Simulation summary

monoclinic (P21/c) ZrO2 with Mn on 6.25% of the cation sites and compensating vacancies on 3.12% of the O sites, stress-free, one quasi-random Zr30Mn2O62 cell / HSE06 (remark: not checked against measurements) / mean electronic dielectric constant 4.44
monoclinic P21/c HfO$_{2}$ co-doped with Ca (3.12%) and Nb (6.25%) on the cation sublattice, fully relaxed Hf$_{29}$Nb$_{2}$CaO$_{64}$ supercell, one special quasi-random structure / r2SCAN+rVV10 (remark: not checked against measurements) / mean electronic dielectric constant 4.68
nickel-doped HfO$_{2}$ in the polar Pca2_1 phase, Ni on 3.12% of cation sites with compensating V_O on 1.56% of O sites, fully relaxed Hf$_{31}$NiO$_{63}$ supercell, one special quasi-random structure / r²SCAN (remark: not checked against measurements) / mean electronic dielectric constant 4.68
Y-doped tetragonal (P42/nmc) Hf$_{0.5}$Zr$_{0.5}$O$_{2}$ with Y on 12.5% of cation sites and compensating vacancies on 3.12% of O sites, lattice-matched to the polar phase's (111) plane under 0% biaxial strain, own minimum-energy orientation, cation disorder from a single Hf$_{14}$Zr$_{14}$Y$_{4}$O$_{62}$ SQS / r²SCAN (remark: not checked against measurements; the tetragonal cell is distorted, and is tetragonal only on average) / mean electronic dielectric constant 4.76
monoclinic (P21/c) HfO2 with Gd on 6.25% of the cation sites, Si on 3.12% of the cation sites and compensating vacancies on 1.56% of the O sites, stress-free, one quasi-random Hf29Gd2SiO63 cell / PBEsol (remark: not checked against measurements) / mean electronic dielectric constant 4.83
tetragonal HfO$_{2}$ in P42/nmc with Ce on 12.5% of cation sites, dopants filling adjacent cation planes in sequence, normal to b of the polar phase, unstrained Hf$_{28}$Ce$_{4}$O$_{64}$ supercell / LDA (remark: not checked against measurements) / mean electronic dielectric constant 5.57
monoclinic P21/c ZrO$_{2}$ co-doped with In (3.12%) and Ta (3.12%) on the cation sublattice, fully relaxed Zr$_{30}$InTaO$_{64}$ supercell, one special quasi-random structure / PBEsol (remark: not checked against measurements) / mean electronic dielectric constant 5.32
P42/nmc tetragonal Hf$_{0.5}$Zr$_{0.5}$O$_{2}$ containing 12.5% titanium on the metal sites, lattice-matched to the polar phase's (001) plane under 0% biaxial strain, own minimum-energy orientation, cation disorder from a single Hf$_{14}$Zr$_{14}$Ti$_{4}$O$_{64}$ SQS / r²SCAN (remark: not checked against measurements; the tetragonal cell is distorted, and is tetragonal only on average) / mean electronic dielectric constant 5.00
tetragonal P42/nmc HfO$_{2}$ with La and Nb substituting 6.25% and 6.25% of the cations, respectively, fully relaxed Hf$_{28}$La$_{2}$Nb$_{2}$O$_{64}$ supercell, one special quasi-random structure / HSE06 (remark: not checked against measurements; the tetragonal cell is distorted, and is tetragonal only on average) / mean electronic dielectric constant 4.49
monoclinic (P21/c) HfO2 with Si on 9.38% of the cation sites, stress-free, one quasi-random Hf29Si3O64 cell / HSE06 (remark: not checked against measurements; the monoclinic phase is strongly distorted) / mean electronic dielectric constant 4.18
O-deficient, N-doped tetragonal Hf$_{0.5}$Zr$_{0.5}$O$_{2}$ (P42/nmc) with 3.12% N on anion sites and 1.56% compensating vacancies on O sites, fully relaxed Hf$_{16}$Zr$_{16}$O$_{61}$N$_{2}$ supercell, one special quasi-random structure / HSE06 (remark: not checked against measurements) / mean electronic dielectric constant 4.67
tetragonal (P42/nmc) ZrO$_{2}$ co-doped with La on 12.5% and Ti on 6.25% of the cation sites, with compensating vacancies on 3.12% of the O sites, fully relaxed Zr$_{26}$La$_{4}$Ti$_{2}$O$_{62}$ supercell, one special quasi-random structure / PBEsol (remark: not checked against measurements; the tetragonal cell is distorted, and is tetragonal only on average) / mean electronic dielectric constant 5.51
Ba-doped tetragonal (P42/nmc) HfO$_{2}$ with Ba on 3.12% of cation sites and compensating vacancies on 1.56% of O sites, lattice-matched to the polar phase's (001) plane under -2% biaxial strain, own minimum-energy orientation, cation disorder from a single Hf$_{31}$BaO$_{63}$ SQS / PBEsol (remark: not checked against measurements; the tetragonal cell is distorted, and is tetragonal only on average) / mean electronic dielectric constant 5.16
tetragonal (P42/nmc) ZrO$_{2}$:La,F with La at a cation-site fraction of 12.5% and F at an anion-site fraction of 6.25%, fully relaxed Zr$_{28}$La$_{4}$O$_{60}$F$_{4}$ supercell, one special quasi-random structure / r²SCAN (remark: not checked against measurements; the tetragonal cell is distorted, and is tetragonal only on average) / mean electronic dielectric constant 4.85
monoclinic (P21/c) Hf0.25Zr0.75O2 with Gd on 12.5% of the cation sites and compensating vacancies on 3.12% of the O sites, stress-free, one quasi-random Zr21Hf7Gd4O62 cell / LDA (remark: not checked against measurements) / mean electronic dielectric constant 5.07
tetragonal P42/nmc ZrO$_{2}$ with Ga and Ta substituting 6.25% and 6.25% of the cations, respectively, fully relaxed Zr$_{28}$Ga$_{2}$Ta$_{2}$O$_{64}$ supercell, one special quasi-random structure / r2SCAN+rVV10 (remark: not checked against measurements; the cell is held, and may deform if free) / mean electronic dielectric constant 5.05
polar orthorhombic (Pca21) ZrO2 with Ce on 9.38% of the cation sites, stress-free, one quasi-random Zr29Ce3O64 cell / r²SCAN (remark: not checked against measurements) / mean electronic dielectric constant 5.22
Sc-doped tetragonal (P42/nmc) HfO$_{2}$ with Sc on 6.25% of cation sites and compensating vacancies on 1.56% of O sites, lattice-matched to the polar phase's (001) plane under -1% biaxial strain, own minimum-energy orientation, cation disorder from a single Hf$_{30}$Sc$_{2}$O$_{63}$ SQS / PBEsol (remark: not checked against measurements) / mean electronic dielectric constant 5.16
orthorhombic Pca2₁ HfO$_{2}$ with Zr on 50% of cation sites, the dopants ordered in consecutive neighbouring cation planes perpendicular to the polar phase's b axis, unstrained Hf$_{16}$Zr$_{16}$O$_{64}$ supercell / LDA (remark: not checked against measurements) / mean electronic dielectric constant 5.33
P21/c Hf$_{0.5}$Zr$_{0.5}$O$_{2}$ with 9.38% of the cations replaced by Ca, charge-balanced by O vacancies at 4.69% site concentration, fully relaxed Zr$_{15}$Hf$_{14}$Ca$_{3}$O$_{61}$ supercell, one special quasi-random structure / r²SCAN (remark: not checked against measurements) / mean electronic dielectric constant 4.50
monoclinic (P21/c) ZrO2 with Si on 6.25% of the cation sites, stress-free, one quasi-random Zr30Si2O64 cell / r²SCAN (remark: not checked against measurements) / mean electronic dielectric constant 4.73
HfO$_{2}$ (T phase, P42/nmc symmetry), in-plane lattice fixed to the polar phase's (111) plane at -3% biaxial strain, most stable orientation of this phase / LDA (remark: not checked against measurements; the tetragonal cell is distorted, and is tetragonal only on average) / mean electronic dielectric constant 4.92
ZrO$_{2}$ (T phase, P42/nmc symmetry), under no external stress / LDA (remark: not checked against measurements) / mean electronic dielectric constant 5.60
polar orthorhombic (Pca21) HfO2 with Sc on 6.25% of the cation sites and W on 3.12% of the cation sites, stress-free, one quasi-random Hf29Sc2WO64 cell / PBEsol (remark: not checked against measurements) / mean electronic dielectric constant 5.23
P21/c HfO$_{2}$ with 9.38% of the cations replaced by Cd, charge-balanced by O vacancies at 4.69% site concentration, fully relaxed Hf$_{29}$Cd$_{3}$O$_{61}$ supercell, one special quasi-random structure / HSE06 (remark: not checked against measurements) / mean electronic dielectric constant 4.18
polar orthorhombic (Pca21) Hf$_{0.5}$Zr$_{0.5}$O$_{2}$ with Lu on 12.5% of the cation sites and Nb on 12.5% of the cation sites, fully relaxed Hf$_{12}$Zr$_{12}$Lu$_{4}$Nb$_{4}$O$_{64}$ supercell, one special quasi-random structure / r2SCAN+rVV10 (remark: not checked against measurements) / mean electronic dielectric constant 5.03
tetragonal (P42/nmc) ZrO2 with Al on 6.25% of the cation sites and compensating vacancies on 1.56% of the O sites, clamped to the polar phase's (111) plane at -1% biaxial strain, in its own lowest orientation, one quasi-random Zr30Al2O63 cell / PBEsol (remark: not checked against measurements) / mean electronic dielectric constant 5.41
P42/nmc tetragonal Hf$_{0.5}$Zr$_{0.5}$O$_{2}$ containing 12.5% titanium on the metal sites, fully relaxed Hf$_{14}$Zr$_{14}$Ti$_{4}$O$_{64}$ supercell, one special quasi-random structure / r2SCAN+rVV10 (remark: not checked against measurements; the tetragonal cell is distorted, and is tetragonal only on average) / mean electronic dielectric constant 5.06
P42/nmc tetragonal Hf$_{0.5}$Zr$_{0.5}$O$_{2}$ containing 3.12% titanium on the metal sites, fully relaxed Zr$_{16}$Hf$_{15}$TiO$_{64}$ supercell, one special quasi-random structure / HSE06 (remark: not checked against measurements) / mean electronic dielectric constant 4.63
t-ZrO$_{2}$ (space group P42/nmc) with 6.25% Si on cation sites and 3.12% uncompensated V_O per O site, fully relaxed Zr$_{30}$Si$_{2}$O$_{62}$ supercell, one special quasi-random structure / r²SCAN (remark: not checked against measurements) / mean electronic dielectric constant 5.35
La-doped polar orthorhombic ZrO$_{2}$ (Pca2₁) with La on 12.5% of cation sites, compensating vacancies on 3.12% of O sites, and the dopants filling adjacent cation planes normal to b in turn, unstrained Zr$_{28}$La$_{4}$O$_{62}$ supercell / PBEsol (remark: not checked against measurements) / mean electronic dielectric constant 5.39
Er-doped tetragonal (P42/nmc) HfO$_{2}$ with Er on 6.25% of cation sites and compensating vacancies on 1.56% of O sites, lattice-matched to the polar phase's (001) plane under 0% biaxial strain, own minimum-energy orientation, cation disorder from a single Hf$_{30}$Er$_{2}$O$_{63}$ SQS / r²SCAN (remark: not checked against measurements; the tetragonal cell is distorted, and is tetragonal only on average) / mean electronic dielectric constant 4.63